Calculated properties

Calculations on the carbon-depositing step CHC* → CH* + C* on the (0001) face of ruthenium with harmonic transition-state theory on rev-vdW-DF2 (remark: this method missed its lab check on barriers) yield a log10 of the forward rate constant in s⁻¹ at 200 °C of 2.1, a log10 of the forward rate constant in s⁻¹ at 300 °C of 3.9, a log10 of the forward rate constant in s⁻¹ at 400 °C of 5.3 and a log10 of the reverse rate constant in s⁻¹ at 300 °C, per site at unit coverages of 1.1.
Calculations on wz-AlN with O impurities on 6.25% of anion lattice sites, compensated by vacancies on 2.08% of cation lattice sites ((0001) film at +3% biaxial strain, Al47N45O3 cell) with LDA (remark: the same calculation in r2SCAN+rVV10 missed its lab check) yield an ε_∞,⊥ of 4.43 and a high-frequency dielectric constant parallel to the c axis of 4.58.
Calculations on N on O's site next to interstitial F in alpha-quartz SiO2 (P3221) (charge +1, spin 1/2, about C1 symmetry, nucleus: Si with 3 O at 1.58 Å and 1 N at 1.84 Å, 1.84 Å from the atom with the most spin) with HSE06 (remark: the isotropic part lacks core polarization) yield an isotropic hyperfine constant a(²⁹Si) of 24.9 MHz and a ²⁹Si anisotropic hyperfine parameter b (with A∥ = a + 2b) of 0.27 MHz.
With rev-vdW-DF2//r²SCAN+rVV10, we obtain for the reaction Mo(C6H6)2 → C12H11Mo* + H* (by C-H scission, on the surface's metal atoms) at a full inhibitor layer of bis(dimethylamino)dimethylsilane (bound by SiMe2(NMe2)2 → SiC4H12N* + C2H6N*; 1.1 per nm²) on clean TiN(100) surface (1.78 nm² cell) (remark: not checked against measurements; a structure isn't fully relaxed) a reaction energy with the products still adsorbed, referenced to the separated reactants of 1.12 eV.
Calculations on NiCp2 adsorbed on bare C54-TiSi2(001) (coverage 0.64 per nm², intact) with rev-vdW-DF2 (remark: may include a relaxation of the slab itself; partly dissociated, with a bond stretched by over 18%; the thin slab distorts; the surface is metastable, as it has a lower form; a bond of the surface opens) yield a shortest bond length between an Ni atom of the adsorbate and an Ti atom of the surface of 2.56 angstrom.
Calculations on the reaction BuSH → SBu* + H* (by S-H scission, opening one of the surface's Si-Ge bonds; BuSH = butanethiol) on Si0.5Ge0.5(100), with OH on each dimer's Si and H on its Ge, on alternate sides of the row (1.22 nm² cell) with rev-vdW-DF2//r²SCAN+rVV10 (remark: not checked against measurements; one random arrangement of the alloy) yield a reaction energy with the products still adsorbed, referenced to the separated reactants of -0.70 eV.
Calculations on molybdenum disilicide (MoSi₂) (I4/mmm) (C11b structure, in tension along [111], other stresses relaxed) with r²SCAN yield a lateral strain normal to both the tensile axis and [11̄0] at 1% elongation of -0.1 %, a lateral strain normal to both the tensile axis and [11̄0] at 2.5% elongation of -0.3 %, a lateral strain normal to both the tensile axis and [11̄0] at 5% elongation of -0.5 %, a lateral strain normal to both the tensile axis and [11̄0] at 7.5% elongation of -0.8 % and a lateral strain normal to both the tensile axis and [11̄0] at 10% elongation of -1.0 %.
Calculations on polar orthorhombic (Pca21) Hf0.5Zr0.5O2 with La on 12.5% of the cation sites, Si on 6.25% of the cation sites and compensating vacancies on 3.12% of the O sites (stress-free, one quasi-random Hf13Zr13La4Si2O62 cell, single domain, axis 1 the long one and 3 along the polarization as counted from fluorite) with LDA (remark: not checked against measurements) yield a stiffness matrix element C11 of 288 GPa, a stiffness matrix element C22 of 303 GPa, a stiffness matrix element C33 of 312 GPa, a stiffness matrix element C23 of 106 GPa, a stiffness matrix element C13 of 101 GPa and a stiffness matrix element C12 of 120 GPa.
Calculations on the Si-O bond-breaking step for hydridosilsesquioxane (cluster model SiH₂(OH)-OSiH₃) reacting with F⁻ in water (3 further explicit waters, etchant at 1 mol/L, associative path) with LC-ωPBE-D3(BJ)/SMD//B3LYP-D4 (remark: this method missed its lab check; no saddle was found, so a constrained structure stands in for it) yield a Gibbs free energy of TS2 (Si–O bond cleavage) relative to the separated reactants at 25 °C of 70.2 kJ/mol.
Calculations on the breaking of the Si-O bond in Si(OH)₃-OB(OH)₃⁻ (a model cluster for borosilicate glass) by OH⁻ in aqueous solution (3 further explicit waters, etchant at 1 mol/L, associative path) with LC-ωPBE-D3(BJ)/SMD//B3LYP-D4 (remark: this method missed its lab check; the change with temperature is unreliable; continuum solvation is poor at so high a charge) yield a log10 of the Eyring rate constant per bond (s⁻¹) at 80 °C and 1 M etchant of 0.7.
With HSE06 on r²SCAN geometries, we obtain for a Ga atom (bonded to 4 O at 1.81 to 1.93 Å) in melt-quenched amorphous InGaZnO₄ (quench rate 3 K/ps) (defect-free, quenched sample 2) (remark: such values missed their lab check; a learned potential made the glass) a ⁷¹Ga C_Q of -17.0 MHz.
Calculations on the etch step *AlF2 + *O + HF(g) + H2O(g) → *AlF2-F + *O-H + H2O(g) (HF splitting its H-F bond over AlF2 and O, with H2O as the proton's relay) on amorphous Al₂O₃ with 7.2 × 10¹⁴ F atoms/cm² (at a site with one Al that starts bonded to F at 1.65, F at 1.72, O at 1.79 and O at 1.82 Å, 1.11 nm² cell) with RPBE//r²SCAN+rVV10 (remark: not checked against measurements; a higher saddle may lie on the way; one patch of a glass that a learned potential made; one site of one small amorphous model; other bonds change too; the barrier may be largely the molecule's release from another site; the saddle covers only a later part of the step; the saddle covers only part of the step; the surface is metastable, as it has a lower form) yield an activation barrier in the backward direction from an intermediate of 0.41 eV.
Calculations on scission of surface-bound SiCl(CH₃)₂ into surface-bound SiClCH₃ and CH₃ on Cu(111) with RPBE//rev-vdW-DF2 (remark: not checked against measurements) yield a reaction energy with each species adsorbed separately of 0.96 eV.
Calculations on the first intermediate in the aqueous cleavage of the W-O bond of WO2(OH)-OWO2OH (a cluster model of WO3) by HF2⁻ with NH4⁺ (3 further explicit waters, etchant at 1 mol/L, its parts already together, a path on which the metal first binds the new group; at this point: with the bond whole and a new group other than water on the metal) with ωB97M-V/SMD//B3LYP-D4 yield a Wiberg bond index of the W–O bond to the leaving group of 0.63, an intrinsic atomic orbital partial charge on the central tungsten atom of 2.08 e, an IAO atomic charge on the departing O atom of -0.83 e and a bond order (Wiberg) of the new W–F linkage of 0.30.
With transition-state theory on RPBE//r²SCAN+rVV10, we obtain for the reaction Si2H6(g) → Si2H5* + H* (dissociative adsorption) at the two atoms of one dimer (bare Si and bare Si) on clean Si(001)-(2×1) with a subsurface Sn atom under the reaction site (2.36 nm² cell) (remark: r2SCAN+rVV10 missed its lab check on barriers) a common logarithm of the barrier-crossing frequency per free site, in s⁻¹, from the gas at 1 Torr and 400 °C of -0.9, a common logarithm of the barrier-crossing frequency per free site, in s⁻¹, from the gas at 1 Torr and 600 °C of -0.3, a common logarithm of the barrier-crossing frequency per free site, in s⁻¹, from the gas at 1 Torr and 800 °C of 0.2 and a common logarithm of the barrier-crossing frequency per free site, in s⁻¹, from the gas at 1 Torr and 1000 °C of 0.5.
With r²SCAN+rVV10//rev-vdW-DF2, we obtain for CH₃NCH(ads) on Mo(111) (remark: the same calculation in rev-vdW-DF2 missed its lab check) a formation energy relative to CH₄(g), NH₃(g) and H₂(g) of 1.40 eV.
With r²SCAN-D4//ωB97X-D3(BJ), we obtain for the Mo(CO)₄(OH₂)⁻ + CO channel of dissociative attachment to Mo(CO)₅(OH₂) in the gas phase (remark: not checked against measurements) a 0 K thermochemical threshold energy of 0.23 eV.
Calculations on C_O in monoclinic hafnium oxide (P2₁/c) (on the O site with 3 Hf neighbours at a mean 2.08 Å, net spin 0 μB at charge +2 and 1 μB at charge +1, in a metastable form at charge +2) with HSE06 + one-dimensional multiphonon theory (remark: one charge is never the lowest (negative U); the spin is unsure; a lower electronic state was found; the host also self-traps holes; such values missed their lab check badly, and real capture can be far faster) yield a direct NMP hole capture cross section, 300 K, charge state +1 of 8.2e-23 cm², a direct NMP hole capture cross section, 150 K, charge state +1 of 1.1e-24 cm², a direct NMP hole capture cross section, 450 K, charge state +1 of 1.7e-21 cm², a hole trapping coefficient at 300 K via direct multiphonon emission, trap charge state +1 prior to capture of 5.4e-16 cm³/s and a thermal activation energy of σ_p near 300 K, hole capture by the defect in charge state +1 of 0.19 eV.
With harmonic transition-state theory on r²SCAN+rVV10//rev-vdW-DF2, we obtain for the bond-breaking step that turns adsorbed CH₂NH₂ into adsorbed CH₂NH plus hydrogen adatom on Al/Ni-terminated NiAl(110) (remark: the same calculation in rev-vdW-DF2 missed its lab check on barriers) a log10 of the forward rate constant in s⁻¹ at 200 °C of 4.1, a log10 of the forward rate constant in s⁻¹ at 300 °C of 5.6, a log10 of the forward rate constant in s⁻¹ at 400 °C of 6.8 and a log10 of the reverse rate constant in s⁻¹ at 300 °C, per site at unit coverages of 4.5.
With CCSD(T)//ωB97X-D3(BJ), we obtain for the Br⁻ + SiH₂⁺ ion-pair channel of gas-phase SiH₂Br under electron impact (remark: not checked against measurements) a 0 K thermochemical threshold energy of 8.77 eV.
Calculations on tetragonal ZrO₂ in P42/nmc with Ta at 12.5% of the cation sites and cation vacancies at 3.12% of the cation sites for charge neutrality (stress-free, one quasi-random Zr27Ta4O64 cell) with PBEsol (remark: the same calculation in r2SCAN+rVV10 missed its lab check; the tetragonal cell is distorted, and is tetragonal only on average; the atoms moved further after the cell was relaxed, which leaves some stress) yield a mean static dielectric constant at fixed strain of 39.2, a lowest principal static κ at fixed strain of 23.6, an intermediate principal component of the static permittivity tensor (clamped) of 41.6 and a highest principal static relative permittivity at constant strain of 52.3.
Calculations on ScPtP (scandium platinum phosphide) (Pnma) (r2SCAN structure, axes b < a < c) with LAK (remark: its Fermi surface is small, so slight doping could change this greatly) yield a Sharvin conductance per unit area through the (111) plane of 0.0489 ×10¹⁵ S/m².
Calculations on the removal of one surface atom as GaF3(g) on rearranged form of fluorinated β-Ga2O3(010), with terminal F and bridging F, after replacing 2.9 O per nm² by 2 F each (1.37 nm² cell) with RPBE//r²SCAN+rVV10 (remark: not checked against measurements; a rebuilt layer, which a real surface needn't reach; an upper bound) yield an E_removal (easiest site found, any ligands from the surface) of 1.62 eV.
With r²SCAN-D4//ωB97X-D3(BJ), we obtain for the SnH₂ + Cl⁺ + 2e⁻ channel in the electron ionization of gas-phase SnH₂Cl (remark: not checked against measurements) a 0 K thermochemical threshold energy of 16.07 eV.
Calculations on the reaction InF₃(CO)(g) → InF₃(g) + CO(g) with r²SCAN-D4//ωB97X-D3(BJ) (remark: not checked against measurements) yield a bond dissociation energy at 0 K of 0.51 eV.
With LAK on r²SCAN geometries, we obtain for a Ga atom (bonded to 4 O; 3.35 Å from the defect) at an O vacancy (charge 0; the missing O was bonded to 2 Ga and 1 Zn; nearest metals Ga at 1.6 Å, Ga at 1.8 Å, Zn at 2.5 Å, Ga at 3.0 Å and Ga at 3.3 Å) in a-GaZnO (Ga:Zn = 5:1) (remark: such values missed their lab check; a learned potential made the glass) a ⁷¹Ga C_Q of 25.0 MHz.
With LDA on r²SCAN+rVV10 geometries, we obtain for a slab model of the orthorhombic Pca21 ZrO₂ (101) surface (free-standing, 8 cation layers) (polar axis c, with 3 × (O replaced by NH) on each face per 37 Å² cell, faces named by its polarization as cut) (remark: not checked against measurements) a bulk energy of the parent phase with respect to monoclinic P21/c bulk of 40.1 meV per cation.
Calculations on gaseous AgS (name: silver monosulfide) with binary-encounter-Bethe (BEB) theory on Hartree-Fock orbitals with an ωB97M-V threshold (remark: not checked against measurements; Hartree-Fock's electronic state may differ from DFT's) yield a total electron ionization (EI) cross-section maximum of 9.21 Å² and an electron energy E_max at peak ionization cross section of 66 eV.
Calculations on Sn on Dy's site in cubic Dy2O3 (on the 8a site with 6 O neighbours at a mean 2.28 Å) with r²SCAN with HSE06 band edges (remark: this method missed its lab check on levels) yield a ZPL for capture of a valence-band hole (initial charge state -1) of 3.58 eV, a reorganization energy for hole capture by the q = -1 defect of 1.21 eV, a mean phonon energy ħω for hole capture at q = -1 of 47 meV, a lower limit on the Huang–Rhys factor for hole capture by a center of charge -1 of 25.6, a classical nonradiative hole-trapping barrier (defect charge -1 before capture) of 1.15 eV and an emission bandwidth at 300 K for hole capture by a center of charge -1 of 0.66 eV.
With r²SCAN+rVV10, we obtain for polar orthorhombic (Pca21) ZrO2 with La on 12.5% of the cation sites and compensating vacancies on 3.12% of the O sites (stress-free, one quasi-random Zr28La4O62 cell) (remark: the polar phase is strongly distorted) a cell volume normalised by the number of cation sites of 35.21 Å3 and a mean anion polar displacement (fluorite reference) of 0.178 angstrom.
Calculations on GaN:Be,O (layered hexagonal, planarity enforced, Be = 8.33% of cations, O = 8.33% of anions) (stress-free, one quasi-random Ga44Be4N44O4 cell) with r²SCAN+rVV10 yield an effective number of nearest neighbors of Ga of 3.6, an average bond length of Ga of 1.929 angstrom, an effective number of nearest neighbors of Be of 3.0, an average bond length of Be of 1.695 angstrom, an effective number of nearest neighbors of N of 3.4 and an average bond length of N of 1.904 angstrom.
With r²SCAN, we obtain for an O atom (bonded to 3 In and 1 Ga at 1.99 to 2.24 Å) in amorphous In-Ga-Zn oxide (In:Ga:Zn = 4:1:1) (defect-free, quenched sample 4) (remark: such values missed their lab check; a learned potential made the glass) a ¹⁷O C_Q of 2.96 MHz and a η (EFG) of 0.71.